{"formula": "FrF2", "sg": "I4/mmm, No. 139", "xc": "DFT-r2SCAN", "electron effective mass along the c axis [m₀]": 30}
{"formula": "Sr2Bi2O5", "sg": "P21/c", "xc": "DFT-r2SCAN", "electron effective mass along the c axis [m₀]": 0.52, "electron effective mass along b [m₀]": 1.5, "me* (⊥ bc) [m₀]": 2.0}
{"formula": "Na3Cr3SiSe8", "sg": "R-3m, No. 166", "xc": "DFT-r2SCAN", "mn* parallel to the (001) plane [m₀]": 0.45, "electron effective mass along the c axis [m₀]": 1.2}
{"formula": "NaAgOsBr6", "sg": "P-31c, No. 163", "xc": "r2SCAN+rVV10", "mn* parallel to the (001) plane [m₀]": 5.3, "electron effective mass along the c axis [m₀]": 48}
{"formula": "Pb2Sn3S8", "sg": "C2/m, No. 12", "xc": "r2SCAN+rVV10", "effective electron mass at 6° to the ab-plane normal [m₀]": 0.42, "electron effective mass along b [m₀]": 0.67, "electron mass 6° off the a-axis [m₀]": 1.7}
{"formula": "Rb3Nb2S11", "sg": "P2_1/c, No. 14", "xc": "r2SCAN+rVV10", "electron effective mass m* along a direction tilted 6° from the reciprocal axis a* [m₀]": 4.0, "electron effective mass along b [m₀]": 7.7, "conduction-band effective mass at 6° from the c axis [m₀]": 13}
{"formula": "RbAcHgO3", "sg": "P2_1/m, No. 11", "xc": "DFT-r2SCAN", "effective electron mass at 2° to the ab-plane normal [m₀]": 0.64, "electron mass 2° off the a-axis [m₀]": 0.90, "electron effective mass along b [m₀]": 0.91}
{"formula": "AgNbS4", "sg": "P1, No. 1", "xc": "DFT-r2SCAN", "electron m* at 16° relative to [10−1] [m₀]": 1.5, "electron m* at 6° relative to [1−11] [m₀]": 2.3, "electron m* at 18° relative to [111] [m₀]": 3.5}
{"formula": "Na2Mn(SO4)2", "sg": "C2/c", "xc": "r2SCAN+U", "electron effective mass m* along a direction tilted 5° from the reciprocal axis a* [m₀]": 0.54, "conduction-band effective mass at 5° from the c axis [m₀]": 0.60, "electron effective mass along b [m₀]": 0.61}
{"formula": "K2Cr(CO3)(PO4)", "sg": "P2_1/m, No. 11", "xc": "r2SCAN+U", "electron effective mass along b [m₀]": 0.50}
{"formula": "PbHoInBr6", "sg": "P-31c", "xc": "r2SCAN+rVV10", "mn* parallel to the (001) plane [m₀]": 1.1, "electron effective mass along the c axis [m₀]": 1.5}
{"formula": "Na6MnO4", "sg": "P63mc", "xc": "r2SCAN+U", "mn* parallel to the (001) plane [m₀]": 0.30, "electron effective mass along the c axis [m₀]": 0.34}
{"formula": "CsCrO3(OH)", "sg": "P2_1/c, No. 14", "xc": "DFT-r2SCAN", "conduction-band effective mass at 2° from the c axis [m₀]": 3.7, "electron effective mass along b [m₀]": 4.5, "electron effective mass m* along a direction tilted 2° from the reciprocal axis a* [m₀]": 42}
{"formula": "MnZrSe3", "sg": "C2/m, No. 12", "xc": "DFT-r2SCAN", "electron m* at 3° relative to [101] [m₀]": 0.32, "electron effective mass along b [m₀]": 0.71, "electron m* at 3° relative to [10−1] [m₀]": 1.7}
{"formula": "BiNi2SnO6", "sg": "R3, No. 146", "xc": "r2SCAN+U", "mn* parallel to the (001) plane [m₀]": 0.73, "electron effective mass along the c axis [m₀]": 0.62}
{"formula": "KZnInF6", "sg": "P-31c, No. 163", "xc": "DFT-r2SCAN", "mn* parallel to the (001) plane [m₀]": 0.59, "electron effective mass along the c axis [m₀]": 0.78}
{"formula": "Rb8Bi2Se", "sg": "Immm, No. 71", "xc": "r2SCAN+rVV10", "me* along a [m₀]": 0.14, "electron effective mass along b [m₀]": 0.17, "electron effective mass along the c axis [m₀]": 0.18}
{"formula": "BaYAgS3", "sg": "C2/m, No. 12", "xc": "r2SCAN+rVV10", "electron effective mass along b [m₀]": 0.34, "electron effective mass along the c axis [m₀]": 0.39, "me* (⊥ bc) [m₀]": 1.0}
{"formula": "Co2F5", "sg": "P-1, No. 2", "xc": "r2SCAN+U", "electron mass 13° off the a-axis [m₀]": 7.8, "effective electron mass at 6° to the ab-plane normal [m₀]": 19, "effective electron mass along a direction 12° from [010] [m₀]": 35}
{"formula": "CsScCrCl6", "sg": "C2, No. 5", "xc": "r2SCAN+U+rVV10", "electron m* at 6° relative to [101] [m₀]": 15, "electron effective mass along b [m₀]": 21}
{"formula": "LaAcPa2O8", "sg": "I-4m2", "xc": "DFT-r2SCAN", "mn* parallel to the (001) plane [m₀]": 2.5, "electron effective mass along the c axis [m₀]": 3.9}
{"formula": "YbBPO5", "sg": "P3_221, No. 154", "xc": "DFT-r2SCAN", "mn* parallel to the (001) plane [m₀]": 0.49, "electron effective mass along the c axis [m₀]": 0.45}
{"formula": "Na5CuO2Se", "sg": "P4/mmm", "xc": "DFT-r2SCAN", "mn* parallel to the (001) plane [m₀]": 0.70, "electron effective mass along the c axis [m₀]": 0.48}
{"formula": "AgNpBr5", "sg": "C2/c, No. 15", "xc": "r2SCAN+rVV10", "electron m* at 8° relative to [101] [m₀]": 9.2, "electron effective mass along b [m₀]": 28, "electron m* at 6° relative to [10−1] [m₀]": 41}